When MgZn₂In (P4/mmm) is calculated with r2SCAN, the NN Mg–Zn separation is 2.95 Å and the NN Zn–In separation is 2.95 Å. When BaMgRu2Ge2 (P4mm) is calculated with r2SCAN, the NN Ru–Ge separation is 2.41 Å, the NN Mg–Ru separation is 2.78 Å and the NN Ba–Ge separation is 3.34 Å. When Ru₂ZrGa (Fm-3m) is calculated with r2SCAN, the NN Ru–Ga separation is 2.71 Å and the NN Ru–Zr separation is 2.71 Å. When ScCrPd₆ (P4/mmm) is calculated with r2SCAN, the NN Cr–Pd separation is 2.77 Å, the shortest Pd–Pd bond length is 2.77 Å and the NN Sc–Pd separation is 2.78 Å. We ran r2SCAN on SrY₃V₄O₁₆ (P-4m2) and found that its NN V–O separation is 1.69 Å, its NN Y–O separation is 2.32 Å and its NN Sr–O separation is 2.41 Å. We ran r2SCAN+U on K₂TlCeBr₆ (P2₁/c) and found that its NN Ce–Br separation is 2.91 Å, its NN Tl–Br separation is 3.25 Å and its NN K–Br separation is 3.31 Å. We ran r2SCAN on Sc2Hf3Co2 (C2/m) and found that its NN Hf–Co separation is 2.58 Å and its NN Sc–Co separation is 2.67 Å. We ran r2SCAN+rVV10 on CsRb₂Pb₂Br₇ (C2/m) and found that its NN Pb–Br separation is 2.91 Å, its NN Rb–Br separation is 3.33 Å and its NN Cs–Br separation is 4.01 Å. We ran r2SCAN on CaSc₂Ga₆ (P6/mmm) and found that its shortest Ga–Ga bond length is 2.42 Å, its NN Sc–Ga separation is 3.03 Å and its NN Ca–Ga separation is 3.06 Å. We ran r2SCAN on Y₂Zn₃Ga₂ (C2/m) and found that its shortest Zn–Zn bond length is 2.50 Å, its NN Zn–Ga separation is 2.57 Å and its NN Y–Zn separation is 2.99 Å. We ran r2SCAN on Zr₂Rh₃Ir₃ (Pmmm) and found that its shortest Ir–Ir bond length is 2.78 Å, its NN Zr–Ir separation is 2.78 Å and its NN Zr–Rh separation is 2.78 Å. When La₂Ni₂Ag₃ (C2/m) is calculated with r2SCAN, the shortest Ni–Ni bond length is 2.39 Å, the NN Ni–Ag separation is 2.68 Å and the NN La–Ni separation is 2.90 Å. We ran r2SCAN on CsEuCr₂O₈ (P-3m1) and found that its NN Cr–O separation is 1.60 Å, its NN Eu–O separation is 2.29 Å and its NN Cs–O separation is 3.26 Å. We ran r2SCAN on Ti₂Ni₃Al (P4/mmm) and found that its NN Ni–Al separation is 2.52 Å and its NN Ti–Ni separation is 2.56 Å. When RbBa(BF₄)F₂ (P1) is calculated with r2SCAN, the NN B–F separation is 1.39 Å, the NN Ba–F separation is 2.52 Å and the NN Rb–F separation is 2.73 Å. When Li₃Pu₂HfSe₆ (C2/m) is calculated with r2SCAN, the NN Li–Se separation is 2.69 Å, the NN Hf–Se separation is 2.71 Å and the NN Pu–Se separation is 2.92 Å. When Ca2Rh3PdSb4 (P-4m2) is calculated with r2SCAN, the NN Rh–Sb separation is 2.57 Å, the NN Pd–Sb separation is 2.65 Å and the NN Ca–Rh separation is 3.43 Å. We ran r2SCAN+rVV10 on Ba₄GaBi₄ (P4₂/nmc) and found that its NN Ga–Bi separation is 2.80 Å and its NN Ba–Ga separation is 3.41 Å. When Zr₅Fe₂Sb (I4/mcm) is calculated with r2SCAN, the NN Zr–Fe separation is 2.73 Å and the NN Zr–Sb separation is 3.03 Å. When SmPd₂Si₂ (I4/mmm) is calculated with r2SCAN, the shortest Si–Si bond length is 2.35 Å, the NN Pd–Si separation is 2.46 Å and the NN Sm–Si separation is 3.19 Å. When BaAs₂Te₂Se₆ (P-1) is calculated with r2SCAN+rVV10, the NN As–Se separation is 2.37 Å, the NN Te–Se separation is 2.54 Å and the NN Ba–Se separation is 3.34 Å. We ran r2SCAN on Ni₂AlSi (P4/mmm) and found that its NN Ni–Si separation is 2.37 Å and its NN Ni–Al separation is 2.53 Å. We ran r2SCAN on Fe3Pd2Pt2 (C2/m) and found that its NN Fe–Pt separation is 2.61 Å and its NN Fe–Pd separation is 2.64 Å. When Ti₅Ta₅Ge₆ (Amm2) is calculated with r2SCAN, the shortest Ti–Ti bond length is 2.56 Å, the NN Ta–Ge separation is 2.62 Å and the NN Ti–Ge separation is 2.62 Å.